First-principles data

| Formula | System | Functional | Remark | Result |
|---|---|---|---|---|
| amorphous As27Te73 | - | r2SCAN+rVV10 | a learned potential made the glass | constant-volume specific heat (harmonic approximation, 100 K) 0.178 J/(g K); constant-volume specific heat (harmonic approximation, 150 K) 0.199 J/(g K); constant-volume specific heat (harmonic approximation, 200 K) 0.207 J/(g K); constant-volume specific heat (harmonic approximation, 250 K) 0.212 J/(g K); constant-volume specific heat (harmonic approximation, 300 K) 0.214 J/(g K); constant-volume specific heat (harmonic approximation, 400 K) 0.216 J/(g K) |
| amorphous GeO2 | H on O's site | hybrid DFT (HSE06) | this method failed its lab check; a learned potential made the glass | std. dev. of the +1/0 charge transition level (above VBM, over sites) 0.55 eV; std. dev. of the 0/-1 charge transition level (above VBM, over sites) 0.15 eV; std. dev. of the +1/-1 charge transition level (above VBM, over sites) 0.27 eV |
| amorphous ZrAlOx (Zr:Al = 72:28) | - | DFT (r2SCAN) | a learned potential made the glass | DC dielectric constant 20.238 |
| amorphous Si2N2O | H on N's site, mean over sites | hybrid DFT (HSE06) | this method failed its lab check in oxides; a learned potential made the glass | (+2/+1) thermodynamic transition level above the valence band edge 1.59 eV; (+2/+1) thermodynamic transition level below the conduction band edge 3.10 eV; (+1/0) thermodynamic transition level above the valence band edge 1.42 eV; (+1/0) thermodynamic transition level below the conduction band edge 3.26 eV; (0/-1) thermodynamic transition level above the valence band edge 3.79 eV; (0/-1) thermodynamic transition level below the conduction band edge 0.90 eV |
| amorphous W–Ni (73 at.% W and 27 at.% Ni) | - | DFT (r2SCAN) | a learned potential made the glass; some cells are partly ordered | electrical resistivity at 300 K from the Kubo-Greenwood formula 135 μΩ-cm |
| amorphous Ge–As–Se (15 at.% Ge, 35 at.% As and 50 at.% Se) | - | r2SCAN+rVV10 | a learned potential made the glass; this method failed its lab check; its conductivities tend to be low | 600 K thermal conductivity by the Allen-Feldman (AF) method 0.155 W m-1 K-1 |
| amorphous La50Sr50 oxide | - | r2SCAN+rVV10 | a learned potential made the glass; this method failed its lab check; its conductivities tend to be low | Allen–Feldman thermal conductivity κAF at 300 K 0.672 W m-1 K-1; thermal diffusivity D at T = 300 K 0.349 mm²/s |
| amorphous Sb43Ge22Te35 | - | r2SCAN+rVV10 | a learned potential made the glass | constant-volume specific heat (harmonic approximation, 500 K) 0.218 J/(g K); constant-volume specific heat (harmonic approximation, 600 K) 0.219 J/(g K) |
| amorphous Si47Al25Zn16La12 oxide | - | r2SCAN+rVV10 | a learned potential made the glass; this method failed its lab check; its conductivities tend to be low | 600 K thermal conductivity by the Allen-Feldman (AF) method 0.913 W m-1 K-1 |
| amorphous Si4O5N2 | Ga on Si's site, mean over sites | hybrid DFT (HSE06) | this method missed its lab check in oxides; a learned potential made the glass; HSE06 spreads holes too much in silica; only 1 of 6 sites gave a value | vertical charge transition level above the VBM, charge 0 to -1 2.16 eV; vertical charge transition level below the CBM, charge 0 to -1 3.79 eV |
| amorphous Al-Si-O-N (cation ratio Al:Si = 78:22, N/(N+O) = 0.5) | - | r2SCAN+rVV10 | a learned potential made the glass | optical dielectric constant 3.54; relative permittivity εr (static) 9.35 |
| amorphous Si-Al-Zr-O-N (cation ratio Si:Al:Zr = 56:22:22, N/(N+O) = 0.22) | - | r2SCAN+rVV10 | a learned potential made the glass; this method failed its lab check; its conductivities tend to be low | 100 K thermal conductivity by the Allen-Feldman (AF) method 0.412 W m-1 K-1; 150 K thermal conductivity by the Allen-Feldman (AF) method 0.602 W m-1 K-1; 200 K thermal conductivity by the Allen-Feldman (AF) method 0.742 W m-1 K-1; 250 K thermal conductivity by the Allen-Feldman (AF) method 0.845 W m-1 K-1; 400 K thermal conductivity by the Allen-Feldman (AF) method 1.03 W m-1 K-1; 500 K thermal conductivity by the Allen-Feldman (AF) method 1.09 W m-1 K-1 |